Q: What does r2SCAN meta-GGA give for monoclinic Li$_{2}$CaZrS$_{4}$ (#5)?
A: The theoretical density is 2.88 g/cc and the cohesive energy of the solid is 4.72 eV per atom.

Task: estimate the GGA-PBEsol result for trigonal Pd$_{3}$Cu$_{2}$Zn (#164).
Answer: theoretical density 10.75 g/cc and electronic density of states at the Fermi level N(E$_{F}$) 0.21 per eV per atom

Q: What does r²SCAN+rVV10 give for monoclinic In$_{3}$I$_{2}$Cl (#12)?
A: The theoretical density is 5.21 g/cc, the energy above the convex hull of competing phases is 12 meV atom⁻¹ and the cohesive energy of the solid is 2.70 eV per atom.

Task: estimate the r2SCAN meta-GGA result for K4Li5Au (I4/mmm).
Answer: theoretical density 1.64 g/cc, energy above the convex hull of competing phases 57 meV atom⁻¹, cohesive energy of the solid 1.58 eV per atom and electronic density of states at the Fermi level N(E$_{F}$) 0.56 per eV per atom

Task: estimate the r2SCAN meta-GGA result for OsSiS (Pmn21).
Answer: theoretical density 9.05 g/cc, energy above the convex hull of competing phases 87 meV atom⁻¹ and cohesive energy of the solid 5.67 eV per atom

Q: What does r2SCAN meta-GGA give for L12 YPt3 (Pm-3m)?
A: The theoretical density is 16.28 g/cc, the energy above the convex hull of competing phases is -61 meV atom⁻¹, the cohesive energy of the solid is 6.35 eV per atom and the electronic density of states at the Fermi level N(E$_{F}$) is 0.72 per eV per atom.

Task: estimate the r²SCAN+D4 result for orthorhombic CuHgSeCl (#55).
Answer: theoretical density 6.67 g/cc and energy above the convex hull of competing phases 10 meV atom⁻¹
Experimentally, CuHgSeCl (orthorhombic) has a density of 6.71 g/cm³.

Q: What does r2SCAN meta-GGA give for KZn₄P₃ (R-3m, no. 166)?
A: The theoretical density is 4.11 g/cc and the energy above the convex hull of competing phases is -7 meV atom⁻¹.